First-principles data

Calculations on SSnTe [P21/m, monoclinic] with HSE06 hybrid DFT yield a calculated band gap of 0.0 eV.
In experiments on undoped Ge2In2O7 (C2/m), the band gap is 4.43 eV. With evGW@r2SCAN, we obtain for Cr_{Ge} in thortveitite-type Ge2In2O7 (1 in 8) (remark: doubtful) a calculated widest gap near the Fermi level of 2.710 eV.
Calculations on Al2As3Ga5Sb4 [Imm2, orthorhombic] with HISS yield a calculated widest gap near the Fermi level of 1.000 eV and a calculated gap between filled and empty levels of 1.000 eV.
Calculations on the (010) facet of HgMgTe3Zn [Cm, monoclinic] (4.5 Å film) with DFT (PBEsol) yield a surface energy of 0.2 J/m².
With r2SCAN meta-GGA, we obtain for Hf5MoSi4 [P4/m, tetragonal] a lattice constant a of 6.831 Å and a lattice constant c of 3.693 Å.
With DFT (PBEsol), we obtain for the (11-20) facet of B4CrTa [P6/mmm, hexagonal] (7.6 Å film) a work function of 5.0 eV.
Calculations on Pb substituting for Ga in Ga2Si2O7 [P21/c] (1 in 8) with HSE03 yield a calculated widest gap near the Fermi level of 2.414 eV, a calculated gap between filled and empty levels of 0.998 eV, a net spin moment of the cell of 1 μB and a largest spin moment on one atom of 0.194 μB.
Calculations on V_{Cu}^{0} (next to 8 Cu and 4 Ni) in Co2Cu2Ni3 [I4mm, tetragonal] (35-atom cell, from the pure elements) with r2SCAN meta-GGA yield a formation energy of 1.3 eV.